Simulation summary

* two H on one O site, (2H)_O, in amorphous InGaZnO₄ with a low density of 5.24 g/cm³: HSE06 (remark: a learned potential made the glass; not checked against measurements) standard deviation among sites of the lowest barrier to a single H jump between cations, q = 0 0.37 eV, site-to-site standard deviation of the lowest single-hop barrier from two metal-bound H atoms to one metal-bound H and a hydroxyl group in charge state 0 0.34 eV, σ over sites of the lowest single-step E_a (2 M–H → H₂, q = 0) 0.30 eV
* gaseous imidazole, C atom (bonded to H, C and N; the higher in binding energy of 2 such), gas phase, single molecule: RPBE ΔSCF on r2SCAN+rVV10 geometries C 1s ionization potential (IP, relative to vacuum, aligned to one experimental line) 291.18 eV, XPS chemical shift of C 1s vs. C bonded to 4 H in CH₄(g) 0.34 eV
* CH₃-functionalized a-SiO₂ with 4.1 Si-CH₃ sites per nm², surface C atom (bonded to 3 H, and to O of the adsorbate; 2.7 Å above the adsorbate-free surface's top heavy atom) beside reacted RuO4 (turned into CH3O4Ru (with CH3 from the slab, on Si)), surface coverage 0.69 nm⁻²: r2SCAN on r2SCAN+rVV10 geometries (remark: one small patch, and a learned potential made the glass; other products may be lower) ground-state q_Bader(C) 0.48 e, QTAIM charge of C in the presence of the core hole, including the hole's charge -0.58 e
* H-covered diamond(001)-2×1, neutral N atom on C's site, 1.01 nm² slab cell: r2SCAN+rVV10 (remark: a carrier lies partly on the slab's underside) average bond length between a N atom in the sixth atomic layer and its host neighbors 1.47 Å, mean length of the N atom's bonds to the host (in the ninth atomic layer) 1.47 Å, mean length of the N atom's bonds to the host (in the top atomic layer, without that site's H) 1.54 Å
* monoclinic HfO₂ in P2₁/c, #14, Al–Li defect pair (Al_Hf–Liᵢ), most stable geometry for each charge state: r²SCAN (remark: not checked against measurements) lowest principal elastic dipole moment at charge 0 (positive sign: defect expands the lattice) -13.4 eV, intermediate principal elastic dipole component, charge 0 (sign convention: positive = expansive) -1.2 eV, largest eigenvalue of the defect force-dipole tensor at charge 0 (positive when the defect expands the lattice) 0.6 eV
* gas-phase dissociative ionization e⁻ + AlMe2(OSiMe3) → AlMe2⁺ + OSiMe3 + 2 e⁻: B2GP-PLYP-D3(BJ)//ωB97X-D3(BJ) (remark: not checked against measurements) 0 K thermochemical threshold energy 12.04 eV
* ZrO₂:Sc,Ta (12.5 and 12.5 cat%, respectively) in the monoclinic P21/c phase, fully relaxed, single Zr₂₄Sc₄Ta₄O₆₄ SQS: r²SCAN (remark: not checked against measurements) smallest of the three pseudocubic lattice parameters 5.120 Å, intermediate pseudocubic lattice parameter 5.192 Å, long-axis lattice parameter of the pseudocubic cell 5.301 Å
* InN in P6₃mc, #186, Ge on In's site at the I1 stacking fault on (0001), in the q = +1 charge state: r²SCAN (remark: not checked against measurements) dopant segregation energy at the site closest to the fault plane, taken from the side of the polar fault with the lower dopant energy, negative values meaning segregation is favored 0.034 eV, minimum segregation energy over sites near the planar fault, for the side of the polar fault on which the defect has the lower energy, negative if bound to the fault 0.001 eV
* clean tungsten (110) surface, bis(cyclopentadienyl)dimethylhafnium adsorbed on a full inhibitor layer of butanethiol (bound by BuSH → C4H9* + S* + ½ H2; 2.7 per nm²), less one molecule per cell,, 1.48 nm² periodic slab, gas held at 10 Pa: transition-state theory on r2SCAN+rVV10 (remark: not checked against measurements; with estimated vibrations) log10 of the equilibrium fractional coverage by the intact molecule at 250 °C, ignoring reactions -3.3
* wurtzite Al₀.₇₅Sc₀.₂₅N with 8.33% Gd on the cation sublattice, fully relaxed, single Al₃₂Sc₁₂Gd₄N₄₈ SQS: r²SCAN static dielectric constant perpendicular to c at fixed strain 9.87, ε_zz (static, z ∥ c) at constant strain 13.37
* diamond cubic Si, Zn–O defect pair (Zn_Si–Oᵢ), Q = -1, S = 1/2, point group ~Cs: r2SCAN on HSE06 geometries total oxygen spin population 0.04 electrons, total silicon spin population 0.82 electrons, total zinc spin population 0.14 electrons
* CFO adsorbed on the Mo (110) facet: rev-vdW-DF2 nearest-neighbour O_ads–Mo_surf distance 2.18 Å, nearest-neighbour C_ads–Mo_surf distance 2.15 Å, O–C bond distance in the adsorbate 1.37 Å, C–F bond distance in the adsorbate 1.36 Å
* gaseous ZnMe2(py), name: dimethyl(pyridine)zinc: ωB97M-V//ωB97X-D3(BJ) (remark: not checked against measurements) first vertical ionization energy 8.47 eV, adiabatic ionization energy 7.43 eV, adiabatic electron affinity (EA_a) 0.37 eV, anion VDE 0.67 eV
* Mo₂N in I4₁/amd, #141, free-standing 0.8 nm diameter [100] nanowire, 18 atoms per unit cell, composition Mo₁₂N₆, T = 300 K, transport along the wire axis: RPBE on rescaled r2SCAN geometries (remark: not checked against measurements; partly reconstructed from the ideal cut) G_ball 4.32 G₀, ballistic conductance per unit area 0.652 ×10¹⁵ S/m², ratio of ballistic conductance per cross-sectional area to that of the bulk 0.706, conductivity relative to bulk at the same constant relaxation time 0.801
* gaseous TaCl5(PH3), name: pentachloro(phosphine)tantalum: ωB97X-D3(BJ) E_ZPE 0.946 eV
* N vacancy near the interface of Si₃N₄ on polar GaN surfaces, 1.4 Å into amorphous Si₃N₄ from interface 2 (N face, (0001̄), of GaN), site bonded to 3 Si: r²SCAN (remark: one site in one model; one charge is only metastable; the same calculation in HSE06 missed its lab check) (+1/0) charge transition level above the VBM of GaN 2.63 eV